Simulation summary

orthorhombic SnSi3O8 (Cmmm)
functional: G0W0+BSE
n_BSE(589 nm): 1.842